Simulation summary

rev-vdW-DF2 gives a bismuth substitutional on tellurium (next to 6 Ge) in Ge2SbAlTe5 (space group #156) (sublattice concentration 1/20) a substitution energy E_sub of 0.96 eV. AM05 predicts that a germanium substitutional on phosphorus in Na3PSe4 (space group #114) (sublattice concentration 1/4) (remark: doubtful: it includes the strain energy of another functional's geometry) has a substitution energy E_sub of 0.30 eV. GGA-PBEsol predicts that a nitrogen substitutional on oxygen (site 1 of 8) in ZrTi3O8 (space group #8) (sublattice concentration 1/24) has a substitution energy E_sub of 4.96 eV. PET-OMAD-S (machine-learned potential) predicts that an aluminum substitutional on gallium (site 1 of 2) in D022 TaGa3 (sublattice concentration 1/27) has a substitution energy E_sub of -0.02 eV. GGA-PBE gives Fe substituting for Mg in zinc-blende MgSe (space group F-43m) (1 in 27) (remark: doubtful: it includes the strain energy of another functional's geometry) a substitution energy E_sub of 2.90 eV. r²SCAN predicts that an antimony substitutional on arsenic (site 4 of 4) in In3GaAs4 (space group #160) (sublattice concentration 1/16) has a substitution energy E_sub of 0.66 eV. SevenNet-0 (machine-learned potential) gives a mercury substitutional on copper (site 1 of 2) in Cu3PTe4 (space group #121) (sublattice concentration 1/12) (remark: doubtful: it relaxed to a cell whose proportions differ from the given one's by over 8%) a substitution energy E_sub of 0.07 eV. SevenNet-0+D3(BJ) (machine-learned potential) gives a bromine substitutional on tellurium (site 2 of 3) in tsumoite (BiTe) (sublattice concentration 1/18) a substitution energy E_sub of -0.74 eV.